Simulation summary

Q: What does DD-r2SCANH give for LaSeCl in F$\bar{4}$3m, No. 216?
A: The calculated lowest direct bandgap is 4.732 eV.

Q: What does DD-RSH-CAM+SOC give for theta-Al2O3 in C2/m?
A: The calculated lowest direct bandgap is 9.165 eV.
Measurements on Al2O3 (sapphire, R-3c) find a band gap of 9.0 eV.

Task: estimate the r2SCAN50 result for MgLuNO in P4/mmm, No. 123 (+3% biaxial strain in the (110) plane, other dimensions held).
Answer: calculated lowest direct bandgap 5.126 eV

Q: What does DFT-LDA give for YAP (AlYO$_{3}$)?
A: The calculated lowest direct bandgap is 5.736 eV.